Computed values

- amorphous Si₃₆N₂₂C₂₈H₅₄ (SiCN:H, [H] = 39 at.%), reaction Si-H + H2O → Si-OH + H2 of one molecule with one Si-H bond, at one 1.49 Å bond picked for a low transition state, with the attacked Si bonded to 1 H, 2 N and 1 C, and the leaving H to 1 Si: transition-state theory on r²SCAN+rVV10 (remark: not checked against measurements; the glass is a bond-switching model; other bonds change too; may be several orders of magnitude too high; rough, as the saddle's unstable mode wasn't resolved; no tunnelling or back reaction) decadic logarithm of the rate coefficient in s⁻¹ for a molecule in the site neighbouring the bond at 25 °C -13.5, log10(r/s⁻¹) for the per-bond rate r at 25 °C and an equilibrium gas pressure of 1 bar -13.5